Simulation summary

With HSE06, we obtain for potassium cadmium aluminum sulfide (KCd2AlS4) [#121] a calculated minimum direct band gap of 2.34 eV.